Computed values

We ran r2SCAN+rVV10 on a rearranged form of fluorinated monoclinic HfO2(-111), with F, after adsorbing 0.8 HF per nm² (1.31 nm² cell) (remark: a rebuilt layer, which a real surface needn't reach; from a provisional projection) and found that its pre-modification mean ICOHP of intact back-bonds to F and O at surface Hf sites that receive 1 added F is -4.27 eV and its average ICOHP of intact back bonds to F and O after modification, for surface Hf bonded to 1 added F is -4.06 eV.